Relaxed structures from a DFT study of C on O's site next to C on O's site in Ga2O3 (C2/m); at a 3-fold site of O

They can include metastable forms, forms that only their symmetry keeps from distorting, and reference structures, such as a clean host or a free molecule. Many lattices were held, and may come from another functional. Learned potentials proposed many of the starting structures, and made any amorphous part.

A supercell with the defect (2 C, 32 Ga and 46 O atoms, charge +1, net moment 1 μB), relaxed in r2SCAN:
80
Lattice="-7.5171 -1.5199 5.6388 -6.1283 7.5996 -0.0022 -4.7395 -7.5996 -5.6432" pbc="T T T"
O -8.831 -2.994 -5.243
Ga -6.946 -6.099 -4.583
Ga -6.922 -3.019 -4.578
O -5.04 -6.081 -4.254
O -11.165 -1.513 -4.237
Ga -4.037 -4.561 -3.993
Ga -10.155 0.003 -3.989
Ga -10.167 -3.016 -3.93
O -7.33 -4.561 -3.478
O -7.385 -7.581 -3.401
O -7.306 -1.524 -3.409
O -9.69 -6.075 -2.239
O -9.666 -3.039 -2.169
O -3.601 -1.639 -2.181
O -9.611 -0.018 -2.247
O -9.682 3.026 -2.224
Ga -6.829 -4.584 -1.717
Ga -12.959 -3.038 -1.654
Ga -12.97 -0.003 -1.661
Ga -6.818 1.507 -1.67
Ga -6.819 -1.516 -1.638
O -11.964 -4.557 -1.368
O -11.957 -1.518 -1.394
O -5.793 0.002 -1.396
O -11.959 1.513 -1.412
O -5.785 3.027 -1.448
O -5.875 -3.064 -1.338
Ga -10.027 -7.587 -1.064
Ga -10.074 -4.581 -1.07
Ga -10.05 -1.5 -1.064
Ga -10.04 1.512 -1.113
Ga -3.95 -3.096 -1.021
Ga -3.88 -0.088 -1.035
O -8.165 -4.606 -0.404
O -14.299 -3.055 -0.353
O -8.146 1.536 -0.37
O -8.149 4.548 -0.359
O -8.144 -1.527 -0.268
O -14.294 0 -0.346
O -2.013 -0.052 -0.204
O -10.244 0.052 0.2
O -10.214 -6.064 0.345
O -16.348 -1.52 0.335
O -4.112 1.527 0.264
O -10.189 -3.005 0.393
O -4.11 -1.536 0.366
O -10.236 3.052 0.353
Ga -8.288 -3.164 0.876
Ga -8.377 0.088 1.03
Ga -14.48 1.493 1.047
Ga -8.306 3.096 1.016
Ga -14.487 -1.532 1.055
Ga -8.345 6.088 1.107
O -12.586 -1.548 1.322
O -6.382 3.064 1.334
O -12.549 -4.563 1.359
O -6.472 -3.027 1.444
O -6.463 -0.002 1.392
O -12.567 1.529 1.366
Ga -11.594 -0.006 1.495
Ga -5.437 1.516 1.633
Ga -11.553 -3.04 1.683
Ga -5.438 -1.508 1.666
Ga -11.55 3.04 1.677
O -8.686 -4.539 2.178
O -14.834 -0.005 2.206
O -8.656 1.639 2.177
O -8.703 4.573 2.218
C -9.303 -0.971 2.618
C -10.47 -0.549 3.017
O -11.068 6.084 3.426
O -11.088 3.019 3.457
Ga -8.221 1.52 3.951
Ga -14.352 3.039 3.956
Ga -8.179 -1.514 4.14
O -7.188 0.028 4.313
O -13.335 4.55 4.266
Ga -11.422 4.587 4.585
Ga -11.486 1.644 4.759
O -9.585 1.485 5.242

A supercell with the defect (2 C, 32 Ga and 46 O atoms, charge +1, net moment 1 μB), relaxed in HSE06:
80
Lattice="-7.5171 -1.5199 5.6388 -6.1283 7.5996 -0.0022 -4.7395 -7.5996 -5.6432" pbc="T T T"
O -8.83 -2.993 -5.23
Ga -6.943 -6.098 -4.578
Ga -6.914 -3.014 -4.574
O -5.033 -6.081 -4.26
O -11.161 -1.512 -4.243
Ga -4.042 -4.56 -3.999
Ga -10.16 0.003 -3.995
Ga -10.178 -3.016 -3.933
O -7.3 -4.558 -3.476
O -7.361 -7.578 -3.393
O -7.283 -1.523 -3.405
O -9.634 -0.022 -2.254
O -9.713 -6.077 -2.243
O -9.696 -3.041 -2.172
O -3.622 -1.639 -2.178
O -9.709 3.022 -2.228
Ga -6.818 -4.583 -1.714
Ga -12.965 -0.003 -1.655
Ga -6.809 1.51 -1.666
Ga -12.954 -3.04 -1.649
Ga -6.809 -1.516 -1.635
O -11.973 -4.562 -1.365
O -11.963 -1.519 -1.388
O -5.796 0.004 -1.391
O -11.963 1.511 -1.407
O -5.786 3.029 -1.441
O -5.877 -3.063 -1.334
Ga -10.031 -7.586 -1.068
Ga -10.082 -4.586 -1.074
Ga -10.053 -1.502 -1.069
Ga -10.04 1.507 -1.122
Ga -3.949 -3.1 -1.023
Ga -3.882 -0.092 -1.03
O -8.167 -4.607 -0.418
O -14.303 -3.056 -0.362
O -14.298 0.001 -0.354
O -8.147 1.533 -0.383
O -8.151 4.542 -0.37
O -8.144 -1.532 -0.279
O -2.017 -0.051 -0.201
O -10.239 0.051 0.197
O -16.344 -1.522 0.343
O -4.113 1.533 0.275
O -10.21 -6.063 0.353
O -10.183 -3.007 0.402
O -4.109 -1.533 0.379
O -10.235 3.058 0.363
Ga -8.283 -3.175 0.862
Ga -8.374 0.092 1.026
Ga -8.307 3.1 1.019
Ga -14.483 -1.533 1.059
Ga -14.476 1.487 1.051
Ga -8.345 6.093 1.115
O -12.58 -1.548 1.318
O -6.379 3.064 1.331
O -12.54 -4.558 1.357
O -6.471 -3.03 1.436
O -6.461 -0.004 1.388
O -12.557 1.522 1.365
Ga -11.59 -0.011 1.484
Ga -5.447 1.516 1.631
Ga -11.55 -3.036 1.685
Ga -5.448 -1.51 1.662
Ga -11.556 3.038 1.676
O -8.659 -4.544 2.177
O -14.809 -0.007 2.21
O -8.635 1.639 2.174
O -8.677 4.577 2.221
C -9.303 -0.966 2.622
C -10.47 -0.554 3.013
O -11.093 6.086 3.422
O -11.115 3.024 3.458
Ga -8.224 1.516 3.949
Ga -14.346 3.041 3.957
Ga -8.184 -1.508 4.15
O -7.194 0.028 4.317
O -13.345 4.557 4.267
Ga -11.427 4.593 4.581
Ga -11.491 1.656 4.773
O -9.59 1.487 5.232

A supercell with the defect (2 C, 32 Ga and 46 O atoms, charge +1, net moment 1 μB), relaxed in PBEsol:
80
Lattice="-7.5171 -1.5199 5.6388 -6.1283 7.5996 -0.0022 -4.7395 -7.5996 -5.6432" pbc="T T T"
O -8.832 -2.994 -5.243
Ga -6.944 -6.1 -4.579
Ga -6.919 -3.019 -4.576
O -5.036 -6.081 -4.251
O -11.164 -1.513 -4.238
Ga -4.037 -4.56 -3.992
Ga -10.155 0.002 -3.989
Ga -10.17 -3.017 -3.929
O -7.333 -4.56 -3.478
O -7.392 -7.581 -3.399
O -7.314 -1.526 -3.409
O -9.683 -6.074 -2.239
O -9.663 -3.039 -2.169
O -3.588 -1.636 -2.182
O -9.605 -0.019 -2.248
O -9.674 3.027 -2.224
Ga -6.826 -4.583 -1.718
Ga -12.959 -3.039 -1.656
Ga -12.969 -0.002 -1.661
Ga -6.818 1.507 -1.668
Ga -6.817 -1.516 -1.64
O -5.787 3.027 -1.45
O -11.968 -4.559 -1.369
O -11.96 -1.519 -1.396
O -5.795 0.002 -1.397
O -11.961 1.513 -1.411
O -5.875 -3.063 -1.34
Ga -10.026 -7.587 -1.069
Ga -10.077 -4.581 -1.072
Ga -10.053 -1.5 -1.068
Ga -10.039 1.511 -1.117
Ga -3.95 -3.095 -1.024
Ga -3.879 -0.082 -1.04
O -8.165 -4.605 -0.404
O -14.299 -3.057 -0.354
O -8.147 1.534 -0.367
O -8.149 4.548 -0.358
O -8.143 -1.527 -0.269
O -14.294 0.001 -0.344
O -2.011 -0.05 -0.203
O -10.245 0.05 0.199
O -10.214 -6.063 0.345
O -16.348 -1.521 0.333
O -4.114 1.527 0.264
O -10.188 -3.001 0.393
O -4.11 -1.534 0.362
O -10.236 3.052 0.352
Ga -8.284 -3.163 0.875
Ga -8.377 0.082 1.036
Ga -8.307 3.095 1.02
Ga -14.488 -1.532 1.06
Ga -14.48 1.493 1.052
Ga -8.345 6.089 1.111
O -12.585 -1.547 1.32
O -6.382 3.063 1.335
O -12.545 -4.56 1.36
O -6.469 -3.027 1.446
O -6.461 -0.002 1.393
O -12.566 1.53 1.367
Ga -11.597 -0.005 1.497
Ga -5.44 1.516 1.636
Ga -11.551 -3.036 1.685
Ga -5.438 -1.507 1.663
Ga -11.55 3.04 1.678
O -8.691 -4.537 2.177
O -14.841 -0.005 2.208
O -8.668 1.636 2.178
O -8.711 4.573 2.217
C -9.297 -0.968 2.62
C -10.475 -0.552 3.015
O -11.062 6.084 3.424
O -11.083 3.017 3.457
Ga -8.223 1.517 3.949
Ga -14.352 3.039 3.955
Ga -8.177 -1.515 4.138
O -7.189 0.027 4.315
O -13.336 4.55 4.265
Ga -11.422 4.587 4.58
Ga -11.489 1.643 4.76
O -9.585 1.482 5.242

A supercell with the defect (2 C, 32 Ga and 46 O atoms, charge +1, net moment 1 μB), relaxed in RPBE:
80
Lattice="-7.5171 -1.5199 5.6388 -6.1283 7.5996 -0.0022 -4.7395 -7.5996 -5.6432" pbc="T T T"
O -8.84 -3.002 -5.266
Ga -6.948 -6.102 -4.577
Ga -6.932 -3.025 -4.573
O -5.041 -6.08 -4.239
O -11.168 -1.516 -4.221
Ga -4.03 -4.559 -3.986
Ga -10.15 0.002 -3.982
Ga -10.154 -3.018 -3.927
O -7.388 -4.564 -3.474
O -7.435 -7.583 -3.401
O -7.363 -1.529 -3.406
O -9.634 -6.071 -2.242
O -9.609 -3.035 -2.173
O -3.539 -1.636 -2.189
O -9.561 -0.016 -2.247
O -9.622 3.031 -2.229
Ga -6.842 -4.581 -1.72
Ga -12.966 -3.04 -1.661
Ga -12.975 -0.002 -1.668
Ga -6.826 1.502 -1.674
Ga -6.832 -1.517 -1.643
O -5.779 3.021 -1.475
O -11.957 -4.558 -1.381
O -5.872 -3.062 -1.351
O -11.955 -1.519 -1.408
O -5.791 -0.003 -1.414
O -11.956 1.517 -1.428
Ga -10.014 -7.589 -1.075
Ga -10.064 -4.575 -1.074
Ga -10.048 -1.497 -1.07
Ga -10.033 1.517 -1.12
Ga -3.945 -3.092 -1.031
Ga -3.872 -0.079 -1.047
O -8.156 -4.597 -0.382
O -8.136 1.536 -0.354
O -14.288 -3.058 -0.342
O -8.137 -1.518 -0.251
O -14.282 0.002 -0.333
O -8.139 4.551 -0.342
O -1.997 -0.055 -0.204
O -10.26 0.055 0.2
O -4.12 1.518 0.247
O -10.226 -6.062 0.333
O -16.36 -1.522 0.322
O -4.12 -1.537 0.35
O -10.246 3.048 0.336
O -10.203 -2.994 0.385
Ga -8.301 -3.143 0.908
Ga -8.384 0.079 1.042
Ga -8.312 3.092 1.027
Ga -14.5 -1.531 1.066
Ga -14.492 1.502 1.06
Ga -8.351 6.083 1.114
O -12.595 -1.54 1.341
O -6.384 3.062 1.347
O -12.556 -4.562 1.373
O -6.465 0.003 1.409
O -12.578 1.541 1.379
O -6.478 -3.021 1.47
Ga -11.601 0.007 1.514
Ga -5.424 1.517 1.638
Ga -11.555 -3.034 1.689
Ga -5.431 -1.502 1.669
Ga -11.543 3.047 1.676
O -8.746 -4.528 2.191
O -14.89 0 2.212
O -8.717 1.636 2.185
O -8.762 4.569 2.222
C -9.307 -0.987 2.609
C -10.466 -0.534 3.025
O -11.027 3.008 3.444
O -11.012 6.08 3.42
Ga -8.219 1.514 3.946
Ga -14.359 3.032 3.957
Ga -8.172 -1.527 4.121
O -7.179 0.02 4.294
O -13.324 4.538 4.253
Ga -11.41 4.578 4.572
Ga -11.473 1.623 4.727
O -9.571 1.474 5.25
